We ran DFT (PBEsol) on the (100) surface plane of MgMnPd6 (space group #107) (5.8 Å slab) and found that its surface energy is 1.8 J/m².
We ran DFT-LDA on the (100) surface plane of Pb3SnSe4 (space group #139) (12.1 Å slab) (remark: doubtful: it includes the strain energy of another functional's geometry) and found that its surface energy is 0.3 J/m².
When Pb6S2Se3Te (space group C2/m) is calculated with r2SCAN meta-GGA, the lattice constant a is 19.03 Å, the lattice constant b is 4.366 Å, the lattice constant c is 8.741 Å and the β of the conventional cell is 103.3 °.
We ran r2SCAN meta-GGA on a 2D sheet of MnNi2S6 (space group #12) (1 monolayer) and found that its ionization potential is 5.9 eV.
We ran r2SCAN+D3(BJ) on Sn4GeSe10 (space group #12) and found that its volume is 26 Å³ per atom.
We ran DFT (PBEsol) on Ti4Ru3Cu (space group #47) and found that its density of states within about 0.4 eV of the Fermi level is 0.614 states/eV per atom.
When the (100) surface plane of Au2InSn (space group #59) (6.4 Å slab) is calculated with HSEsol, the work function is 4.3 eV.
We ran DFT (PBEsol) on a Cr dopant on a Sn site in a sheet of WSnS4 (site fraction 1/6) (remark: doubtful) and found that its density of states within about 0.4 eV of the Fermi level is 0.367 states/eV per atom.
We ran mBEEF on the neutral Te vacancy in Ti3Te2 (space group #139) (Ti-rich case, periodic cell with 45 atoms) (remark: doubtful: it includes the strain energy of another functional's geometry) and found that its defect formation energy is 0.9 eV.
When a neutral Te vacancy in In2TeS4 (space group I4/m) (28-atom cell) is calculated with HLE17 (remark: doubtful: the moment doesn't fit the electron count, so bands are partly filled on this k-mesh), the net spin moment of the cell is 0.984 μB and the largest spin moment on one atom is 0.255 μB.
We ran HSE06 hybrid DFT on a Sn dopant on a Tl site (10-fold site) in Sr5Tl3 (space group #69) (site fraction 1/12) and found that its substitution energy is -0.8 eV.
We ran r2SCAN meta-GGA on the (010) surface plane of YIrGe (space group #62) (6.4 Å slab) and found that its surface energy is 1.6 J/m².